GaCr2VO6 (gallium chromium vanadium oxide) (R3, no. 146) / r2SCAN+U / C15 1.7 GPa
CrO(PO4) (P-1, no. 2) / r2SCAN+U / C44 32.4 GPa / C55 49.9 GPa / C66 68.3 GPa / C14 18.3 GPa / C15 35.0 GPa / C16 17.4 GPa